Computed values

Calculations on a free-standing Hf₀.₅Zr₀.₅O₂ slab (parent phase: polar orthorhombic Pca21, orientation: (101), cation layers: 8) (c as the polar axis, Hf layers alternating with Zr layers, 37 Å² surface cell with 2 H⁺ bound to the negative side and 2 OH⁻ to the positive side) with r²SCAN+rVV10 (remark: not checked against measurements; it may have no barrier to the lower form; only metastable) yield a vertical distance from cation layer 1 to cation layer 2, counted from the surface with positive bound charge of 1.601 Å, a vertical distance from cation layer 2 to cation layer 3, counted from the surface with positive bound charge of 1.935 Å, a vertical distance from cation layer 3 to cation layer 4, counted from the surface with positive bound charge of 1.692 Å, a vertical distance from cation layer 4 to cation layer 5, counted from the surface with positive bound charge of 1.881 Å, a vertical distance from cation layer 5 to cation layer 6, counted from the surface with positive bound charge of 1.680 Å and a vertical distance from cation layer 6 to cation layer 7, counted from the surface with positive bound charge of 1.907 Å.

With r²SCAN+rVV10, we obtain for a free-standing ZrO₂ slab (parent phase: polar orthorhombic Pca21, orientation: (001), cation layers: 6) (polar axis: c, cell area: 27 Å², HF uptake: 1 per face per cell, face labels: as-cut polarization) (remark: not checked against measurements; the film left that phase as it relaxed, and what it became depends on the search) a vertical distance from cation layer 1 to cation layer 2, counted from the surface with positive bound charge of 2.646 Å, a vertical distance from cation layer 2 to cation layer 3, counted from the surface with positive bound charge of 2.649 Å, a vertical distance from cation layer 3 to cation layer 4, counted from the surface with positive bound charge of 2.648 Å, a vertical distance from cation layer 4 to cation layer 5, counted from the surface with positive bound charge of 2.647 Å and a vertical distance from cation layer 5 to cation layer 6, counted from the surface with positive bound charge of 2.651 Å.

Calculations on a free-standing HfO₂ slab (parent phase: polar orthorhombic Pca21, orientation: (101), cation layers: 8) (polar c axis, OH⁻ groups added to the positive face and H⁺ ions to the negative face, 1 of each per 36 Å² surface cell) with r²SCAN+rVV10 (remark: not checked against measurements) yield a vertical distance from cation layer 1 to cation layer 2, counted from the surface with positive bound charge of 1.639 Å, a vertical distance from cation layer 2 to cation layer 3, counted from the surface with positive bound charge of 1.837 Å, a vertical distance from cation layer 3 to cation layer 4, counted from the surface with positive bound charge of 1.816 Å, a vertical distance from cation layer 4 to cation layer 5, counted from the surface with positive bound charge of 1.820 Å, a vertical distance from cation layer 5 to cation layer 6, counted from the surface with positive bound charge of 1.781 Å and a vertical distance from cation layer 6 to cation layer 7, counted from the surface with positive bound charge of 1.912 Å.

Calculations on a (112̄0) slab in vacuum with 10 cation layers cleaved from bulk wurtzite ZnO (space group P6_3mc) (with 3 adsorbed HF per face in a 29 Å² surface unit cell) with r²SCAN+rVV10 (remark: not checked against measurements) yield a vertical distance from cation layer 1 to cation layer 2, counted from the surface and averaged over the upper and lower faces of 1.805 Å, a vertical distance from cation layer 2 to cation layer 3, counted from the surface and averaged over the upper and lower faces of 1.558 Å, a vertical distance from cation layer 3 to cation layer 4, counted from the surface and averaged over the upper and lower faces of 1.647 Å, a vertical distance from cation layer 4 to cation layer 5, counted from the surface and averaged over the upper and lower faces of 1.596 Å and a vertical distance from cation layer 5 to cation layer 6, counted from the surface and averaged over the upper and lower faces of 1.631 Å.

Calculations on brookite TiO₂(100) (Pbca, free-standing slab, 6 cation layers) (indexed with a = 9.2 Å, b = 5.4 Å, c = 5.1 Å, no adsorbates) with r²SCAN+rVV10 (remark: not checked against measurements) yield a vertical distance from cation layer 1 to cation layer 2, counted from the surface and averaged over the upper and lower faces of 2.282 Å, a vertical distance from cation layer 2 to cation layer 3, counted from the surface and averaged over the upper and lower faces of 2.219 Å and a vertical distance from cation layer 3 to cation layer 4, counted from the surface and averaged over the upper and lower faces of 2.342 Å.